Computed values

1. sp²-bonded amorphous BN with a single Ni interstitial, charge 0, mean over cells' lowest sites: r2SCAN+rVV10 on r2SCAN geometries (remark: not checked against measurements; the glass is a bond-switching model; the glass settled further in some cells) E_sol (ref. bulk Ni) 1.01 eV, dissolution energy with respect to a free Ni atom -3.84 eV
2. amorphous Ga-Zn-O with Ga:Zn = 2:1, Ga atom (with a share of the trapped electrons; neighbours O at 1.94, 1.94 and 2.23 Å; H at 1.76 Å; nearest metal Ga at 2.50 Å; 1.74 Å from the defect) at an O vacancy with one H 3.0 Å away (charge -1; as H on metal; the missing O was bonded to 2 Ga and 2 Zn; the metals nearest to the vacant site are Ga at 1.1 Å, Ga at 1.7 Å, Zn at 2.5 Å, Ga at 3.2 Å and Zn at 3.4 Å): DFT (r2SCAN) (remark: a learned potential made the glass; metals trap two of the electrons; includes a lasting rearrangement of the glass) defect-induced increase in the s-electron population of the atom's sphere 0.10